First-principles data

crystal & space group & system & theory & remark & result \\
\hline
orthorhombic Ti$_{5}$Re$_{3}$ & Pmm2 & - & SG4 & - & energy of formation -0.23 eV/atom \\
orthorhombic ordered SnS$_{0.5}$SeTe$_{0.5}$ & Imm2 & - & MACE-MPA-0 (machine-learned potential) & - & volume 28.5 Å³/atom \\
tetragonal Sc$_{3}$PdGa$_{2}$ & P4/mmm & (101) slab, film thickness 12.6 Å & PET-MAD-S 1.6 (machine-learned potential) & - & surface energy 1.45 J/m2 \\
hexagonal UHg$_{2}$ & P6/mmm & - & r²SCAN & - & density of states within about 0.2 eV of the Fermi level 0.611 states/eV per atom; mean Fermi velocity 3.484 10⁵ m/s; spin polarisation near the Fermi level 46.10 %; largest spin moment on one atom 3.067 μB \\
orthorhombic TaNb$_{2}$Ru$_{5}$ & Pbam & (100) slab, film thickness 8.1 Å & r2SCAN+SOC & doubtful: it includes the strain energy of another functional's geometry & surface energy 2.99 J/m2 \\
rhombohedral Ba$_{2}$BiTaO$_{6}$ & R$\bar{3}$ & lead substituting for bismuth (Pb$_\text{Bi}$), 1/4 substitution & r²SCAN & doubtful & net spin moment of the cell 0.407 μB; largest spin moment on one atom 0.108 μB \\
hexagonal nickel nitride & P6$_{3}$22 & neutral nitrogen self-interstitial (N$_\text{i}$), calculated in a cell of 24 atoms & HSE & - & density of states within about 0.4 eV of the Fermi level 0.274 states/eV per atom \\
monoclinic Nb$_{6}$Mo$_{5}$Rh & C2/m & neutral molybdenum vacancy (V$_\text{Mo}$) (site 3 of 3), 24 atoms per supercell, pure elements as reference & HSE & doubtful: it includes the strain energy of another functional's geometry & defect formation energy 2.88 eV \\
tetragonal La$_{8}$RhGe$_{5}$ & I$\bar{4}$ & neutral nitrogen interstitial (N$_\text{i}$), calculated in a cell of 28 atoms & r²SCAN & - & density of states within about 0.4 eV of the Fermi level 0.412 states/eV per atom \\
trigonal RbAg$_{2}$FeV$_{2}$O$_{8}$ & P$\bar{3}$ & neutral antisite rubidium on the silver sublattice (Rb$_\text{Ag}$), calculated in a cell of 42 atoms & HSE & not the ground state & calculated widest gap near the Fermi level 3.204 eV; calculated gap between filled and empty levels 3.204 eV; net spin moment of the cell 15 μB; largest spin moment on one atom 4.168 μB \\
trigonal Mg$_{3}$Zn$_{8}$Sn & P3m1 & neutral antisite tin on the magnesium sublattice (Sn$_\text{Mg}$) (next to 3 Mg, 1 Sn and 12 Zn), 36 atoms per supercell, pure elements as reference & HSE & doubtful: it includes the strain energy of another functional's geometry & defect formation energy 0.88 eV \\
hexagonal K$_{6}$InTe$_{4}$Cl & P6$_{3}$mc & sulfur substituting for tellurium (S$_\text{Te}$) (4-fold site), 1/16 substitution & r²SCAN & - & lattice constant a 11.38 Å; lattice constant c 7.998 Å; mean distance from the doped site to its nearest neighbour 2.467 Å; change in volume per atom -1.045 % \\
lanthanum & - & (0001)-oriented film, ~15 Å thick & LDA & - & calculated band gap 0.00 eV \\
rhombohedral Ba$_{4}$PtO$_{6}$ & R$\bar{3}$c & neutral oxygen vacancy (V$_\text{O}$), 44 atoms per supercell, pure elements as reference & MACE-MPA-0 (machine-learned potential) & - & defect formation energy 3.03 eV \\
tetragonal MgWPt$_{2}$ & P4/mmm & lead substituting for magnesium (Pb$_\text{Mg}$), 1/8 substitution & r2SCAN+SOC & - & density of states within about 0.4 eV of the Fermi level 0.482 states/eV per atom \\
tetragonal AuZn$_{2}$Ga & P4/mmm & (110) slab, film thickness 4.9 Å & HSE12 & doubtful & work function 4.39 eV \\
cubic Ta$_{6}$AlGe & Pm$\bar{3}$ & - & HSE & - & density of states within about 0.4 eV of the Fermi level 0.882 states/eV per atom \\
trigonal Mg$_{2}$Pd$_{3}$Sb & P$\bar{3}$m1 & (11$\bar{2}$0) slab, film thickness 4.5 Å & HSE & doubtful: it includes the strain energy of another functional's geometry & surface energy 0.89 J/m2 \\
Cd2Hg4ZnTe7 & Cm & Sb substituting for Te (site 4 of 7), 1 in 21 & r²SCAN & - & calculated gap between filled and empty levels 0.000 eV \\
Ba2SrAg & R3m & - & LDA & - & volume 41.4 Å³/atom \\
tetragonal Rh$_{2}$AgSe$_{4}$ & I4$_{1}$/amd & neutral antisite silver on the rhodium sublattice (Ag$_\text{Rh}$), 28 atoms per supercell, pure elements as reference & GGA-PBEsol & - & defect formation energy 1.74 eV \\
monoclinic Zr$_{2}$O$_{2}$TeS & Cm & - & r2SCAN+D3(BJ) & - & energy of mixing from ZrOTe and ZrOS in the P63mc structure 44.22 meV/atom \\
Pd3CuSe6 & R3 & Ni substituting for Pd (site 1 of 3), 1 in 12 & BEEF-vdW & - & density of states within about 0.4 eV of the Fermi level 0.508 states/eV per atom \\
monoclinic ordered In$_{0.5}$Ga$_{0.5}$Se$_{0.75}$Te$_{0.25}$ & Pm & ultrathin sheet, layer count 1 & vdW-DF2 & doubtful & ionization energy 6.21 eV \\
trigonal diiron silicide & P$\bar{3}$m1 & copper substituting for iron (Cu$_\text{Fe}$) (next to 3 Fe and 5 Si), 1/24 substitution & HISS & - & density of states within about 0.4 eV of the Fermi level 0.257 states/eV per atom; spin polarisation near the Fermi level -25.95 %; net spin moment of the cell 54.65 μB; largest spin moment on one atom 3.070 μB \\
trigonal IrRhNiAl$_{3}$ & P3m1 & neutral iridium vacancy (V$_\text{Ir}$), 36 atoms per supercell, pure elements as reference & HSE & doubtful: it includes the strain energy of another functional's geometry & defect formation energy 1.66 eV \\
cubic BaSrUNiO$_{6}$ & F$\bar{4}$3m & - & PBEsol+U & - & net moment 0.20 μB/atom \\
Pb4SSe2Te & P4/mmm & (110) surface, 12.3 Å film & HSE & - & ionization energy 4.53 eV \\
trigonal Ta$_{5}$Mo & P$\bar{3}$m1 & manganese substituting for molybdenum (Mn$_\text{Mo}$), 1/6 substitution & r²SCAN & - & substitution energy 0.81 eV \\
RuCo3Si4 & P4/mmm & - & GGA-PBEsol & - & lattice constant a 5.537 Å; lattice constant c 2.855 Å \\
orthorhombic TiCoAs & Pnma & - & vdW-DF-cx & - & density of states within about 0.4 eV of the Fermi level 0.583 states/eV per atom \\
tetragonal Ag$_{3}$GeS$_{4}$ & I$\bar{4}$2m & neutral germanium vacancy (V$_\text{Ge}$), calculated in a cell of 32 atoms & GGA-PBEsol & - & density of states within about 0.4 eV of the Fermi level 0.597 states/eV per atom \\